crystal	symmetry	case	theory	remark	electron affinity [eV]
wolframite-type ScTaO4	P2/c	(110) surface, 3.7 Å film	HSE06	-	2.60
MnGa2O4	C2/m, monoclinic	(010) slab, 6.0 Å slab	HISS	not the ground state	2.98
SrNiO3	P63mc, hexagonal	(10-10) slab, 4.6 Å slab	LDA+U	-	2.66
CaZn2Bi2	P-3m1, trigonal	(10-11) slab, 10.4 Å slab	PBEsol+D3(BJ)	-	3.76
BaHfAs2	P63/mmc, hexagonal	(11-20) slab, 8.0 Å slab	r²SCAN	-	2.88
BiBO3	P21/c	(100) surface, 12.4 Å film	PBEsol+D3(BJ)	-	2.23
Mg2RuH6	Fm-3m, cubic	(111) slab, 11.4 Å slab	BLYP	-	1.82
KNaPH	P3m1	(11-20) surface, 14.9 Å film	r²SCAN+D3(BJ)-ATM	-	1.59
LaSO	Cmce, orthorhombic	(110) slab, 8.0 Å slab	HSE06@PBE	-	1.36
Zr2N2O	C2/m	(010) surface, 8.5 Å film	LDA	-	3.56
ordered AgCl0.5Br0.5	Fmm2, orthorhombic	(100) slab, 11.2 Å slab	GGA-PBEsol	-	4.54
RbBr2Cl	Cm, monoclinic	(010) slab, 10.2 Å slab	mTASK	-	3.80
RbO2F2	C2/m	(010) surface, 8.8 Å film	HSE06	-	5.25
Rb2TeAt6	I4/m	(101) surface, 6.7 Å film	MS1	-	4.02
β-Co2As2O7	-	(110) slab, 5.0 Å slab	HISS	-	3.84
Lu2Zr2O7	C2/m, monoclinic	(110) slab, 10.9 Å slab	r²SCAN	-	2.82
Sr2SbBr	I41/amd	(001) surface, 10.0 Å film	HISS+SOC	-	2.35
MgCd2Se3	Imm2	(010) surface, 6.4 Å film	HSE06	-	3.68
PbI2	P3m1, trigonal	two-dimensional (2D) nanosheet, layer count 2	HSE06	-	3.63
Sc2BiSbTe6	Pm, monoclinic	two-dimensional (2D) nanosheet, layer count 1	TM	doubtful	3.44
Janus SnSSe	P3m1, trigonal	two-dimensional (2D) nanosheet, layer count 3	r²SCAN+D3(BJ)	doubtful	5.74
BaMgO2	P4/nmm, tetragonal	(100) slab, 5.9 Å slab	GGA-PBEsol	-	1.53
ordered Ga0.2Al0.8P0.4As0.6	I-4m2, tetragonal	(100) slab, 7.9 Å slab	GAM	-	3.85
ZnSnO3	Pnc2, orthorhombic	(010) slab, 15.6 Å slab	LDA	-	5.31
B2PSb	R3m, rhombohedral	(11-20) slab, 10.4 Å slab	rSCAN	-	4.69
Cs2PdI2Cl4	I4/mmm, tetragonal	(100) slab, 8.0 Å slab	HSE06	-	4.23
HgBr2	P-3m1, trigonal	two-dimensional (2D) nanosheet, layer count 4	r²SCAN+rVV10	-	5.18
ordered Cs0.2Rb0.8F	C2/m, monoclinic	(100) slab, 17.4 Å slab	GGA-PBEsol	-	1.22
Ga2Ti2O7	P21/c, monoclinic	(010) slab, 14.7 Å slab	r²SCAN+D3(BJ)-ATM	-	4.13
ordered Ga0.5Al0.5Se0.5S0.5	P-3m1, trigonal	two-dimensional (2D) nanosheet, layer count 2	r²SCAN	-	4.35
Sr2AuSb	Fm-3m, cubic	(110) slab, 13.7 Å slab	HISS+SOC	-	2.82
Cs2In2As2O	C2/m, monoclinic	(110) slab, 12.1 Å slab	r²SCAN	-	2.17